[hybrid DFT (HSE06)] rhombohedral La₃AcAl₄O₁₂ (R3̄c, #167): density = 7.15 g cm⁻³, signed distance to the hull of all other phases (positive above) = 6 meV/atom